Simulation summary

At the rev-vdW-DF2 level, MoWTe4 (#187) (+1.6% biaxial strain in the (0001) plane) (remark: doubtful) shows an energy relative to the unstrained cell of 5.692 meV/atom.

At the MACE-MPA-0 (machine-learned potential) level, SnGe2SiO8 (#5) shows a bulk modulus of 16 GPa.

At the PBE level, AlGaIn2S6 (#146) (remark: without LO-TO splitting) shows a highest zone-center phonon of 347 cm⁻¹.

At the PBE level, CuLuCsO3 (#44) shows a density of states within about 0.2 eV of the Fermi level of 0.338 states/eV per atom.